Computed values

formula  space group  system  theory  remark  result  measured
monoclinic Zn4Se2STe  Pm, no. 6  -  r²SCAN+D3(BJ)  -  volume 23 Å³ per atom  -
monoclinic WMoS2Se2  Cm, no. 8  sheet, 1 monolayer  SCAN  -  electron effective mass 0.40 electron masses  -
orthorhombic GeZrO4  Cmmm, no. 65  -  HSE06@PBE  -  theoretical band gap 3.1 eV  -
CdI2-type CoO2  -  sheet, 3 ML  PBE+D3(BJ)  -  magnetic moment 0.3 μB per atom  -
(110) CsCl-type TlI surface  Pm-3m, no. 221  14.9 Å thin film  SCAN  doubtful: it includes the strain energy of another functional's geometry  surface energy 0.1 J/m²  -
Ag3Sb  Pmmn  (100) surface, 9.8 Å film  GGA-PBEsol  -  theoretical band gap 0.0 eV  bulk Ag3Sb (phase not stated): band gap 0 eV (metallic, no gap)
tetragonal Pb2TiRuO6  I4/m, no. 87  F_O center (site 1 of 2), 16.7% F-doped  GGA-PBEsol  -  lattice constant a 5.689 Å; lattice constant c 7.870 Å; mean distance from the doped site to its 2 nearest neighbours 2.217 Å; change in volume per atom 5.423 %  -
Zr2TaTiSi8  Cm  -  SCAN  doubtful: it includes the strain energy of another functional's geometry  energy of mixing from ZrTiSi4 and ZrTaSi4 in the Amm2 structure -5.868 meV/atom  -